Ga-Zn-O in the amorphous phase (Ga:Zn at. ratio 5:1), Ga atom (bonded to 6 O; 3.66 Å from the defect) at an O vacancy (charge 0; the missing O was bonded to 3 Ga; nearest metals Ga at 1.4 Å, Ga at 1.6 Å, Ga at 2.0 Å, Ga at 2.8 Å and Zn at 3.1 Å)
functional: r²SCAN
remark: such values missed their lab check; a learned potential made the glass
quadrupole coupling C_Q of ⁷¹Ga: 21.2 MHz
field-gradient asymmetry η: 0.29

In-Ga-O in the amorphous phase (In:Ga at. ratio 1:5), Ga atom (bonded to 4 O; 2.42 Å from the defect) at interstitial H (charge +1; as a hydroxyl; nearest metals Ga at 2.4 Å, Ga at 2.5 Å, Ga at 2.6 Å, In at 2.8 Å and Ga at 2.8 Å)
functional: LAK on r²SCAN geometries
remark: such values missed their lab check; a learned potential made the glass
quadrupole coupling C_Q of ⁷¹Ga: 17.8 MHz